First-principles data

We ran DFT (LDA) on CaKCsBrI3 (space group Imm2) and found that its calculated band gap is 3.66 eV.

We ran DFT-HSE06 on Sc2InS (space group C2/m) and found that its calculated band gap is 0.00 eV.

We ran HSE12 on NbTiCN (space group P-3m1) and found that its calculated band gap is 0.00 eV.

We ran DFT-r2SCAN on AlYSn2 intermetallic (space group I4/mmm) and found that its calculated band gap is 0.00 eV.

When LuAl2N3 (lutetium aluminum nitride) (space group Imm2) is calculated with DD-PBE0, the calculated band gap is 3.59 eV.

We ran DFT-HSE06 on KSnH (potassium tin hydride) (space group Ama2) (-1% biaxial strain in the (001) plane) and found that its calculated band gap is 0.92 eV.

We ran DFT-HSE06 on ZnSiS3 (space group R-3) and found that its calculated band gap is 3.00 eV.

We ran DFT-HSE06 on Cs2PdF6 (cesium palladium fluoride) (space group P-3m1) and found that its calculated band gap is 4.37 eV.

When MgHf2C (magnesium hafnium carbide) (space group P63/mmc) is calculated with DFT-HSE06, the calculated band gap is 0.00 eV.

We ran DFT-PBEsol on Zr2Ti3VO2 (zirconium titanium vanadium oxide) (space group Imm2) (-3.6% uniaxial strain along [010], other dimensions held) and found that its calculated band gap is 0.00 eV.

We ran r2SCAN+D3(BJ) on Ga2InB2P5 (space group R3m) and found that its calculated band gap is 0.37 eV.

We ran PBEsol+D3(BJ) on BaAgGe (barium silver germanide) (space group P4/nmm) and found that its calculated band gap is 0.00 eV.

We ran r2SCAN0 on SnHfGe2O8 (space group Cmmm) and found that its calculated band gap is 4.89 eV.

We ran HSE12 on CsYLuF7 (space group Amm2) and found that its calculated band gap is 9.47 eV.

When ordered MgSe0.5Te0.5 (space group P4/mmm) is calculated with DD-PBE0, the calculated band gap is 1.40 eV.

When Sc3AgAs2Se2 (space group P-4m2) is calculated with DFT-HSE06, the calculated band gap is 1.94 eV.